First-principles data

Formula; Symmetry; Functional; Result
Cs4AsBr; #15; r2SCAN+rVV10 shifted to the HSE06 gap; "refractive index extrapolated to infinite wavelength 2.55; electronic dielectric constant 6.51; real refractive index (589 nm) 1.91; birefringence Δn at long wavelengths 0.353; birefringence value (Δn) at λ = 589 nm 1.034; direct absorption onset at α = 1 μm⁻¹ 0.69 eV"
InBiK2O4; #10; r2SCAN shifted to the HSE06 gap; "refractive index extrapolated to infinite wavelength 2.08; electronic dielectric constant 4.34; real refractive index (589 nm) 2.17; birefringence Δn at long wavelengths 0.161; birefringence value (Δn) at λ = 589 nm 0.180; Abbe value 17"
Li3NaCs2Sb2; #6; r2SCAN+rVV10 shifted to the HSE06 gap; "refractive index extrapolated to infinite wavelength 2.50; electronic dielectric constant 6.25; real refractive index (589 nm) 3.13; birefringence Δn at long wavelengths 0.061; birefringence value (Δn) at λ = 589 nm 0.452; direct absorption onset at α = 1 μm⁻¹ 1.79 eV"
K2TeO3; P-3; r2SCAN shifted to the HSE06 gap; "refractive index extrapolated to infinite wavelength 1.72; electronic dielectric constant 2.95; real refractive index (589 nm) 1.75; birefringence Δn at long wavelengths 0.098; birefringence value (Δn) at λ = 589 nm 0.110; Abbe value 30"
NpCsTeSe; #160; r2SCAN+rVV10 shifted to the HSE06 gap; "refractive index extrapolated to infinite wavelength 2.44; electronic dielectric constant 5.96; real refractive index (589 nm) 2.83; birefringence Δn at long wavelengths 0.275; birefringence value (Δn) at λ = 589 nm 0.714; direct absorption onset at α = 1 μm⁻¹ 1.91 eV"
C15H11NO2S; #2; r2SCAN+rVV10 shifted to the HSE06 gap; "refractive index extrapolated to infinite wavelength 1.84; electronic dielectric constant 3.37; real refractive index (589 nm) 1.89; birefringence Δn at long wavelengths 0.232; birefringence value (Δn) at λ = 589 nm 0.257; Abbe value 19"
CdK2RbF5; #71; r2SCAN shifted to the HSE06 gap; "refractive index extrapolated to infinite wavelength 1.43; electronic dielectric constant 2.05; real refractive index (589 nm) 1.44; birefringence Δn at long wavelengths 0.009; birefringence value (Δn) at λ = 589 nm 0.010; Abbe value 83"
C18H34MnN4O14; #2; r2SCAN+rVV10 shifted to the HSE06 gap; "refractive index extrapolated to infinite wavelength 1.60; electronic dielectric constant 2.57; real refractive index (589 nm) 1.62; birefringence Δn at long wavelengths 0.247; birefringence value (Δn) at λ = 589 nm 0.269; Abbe value 39"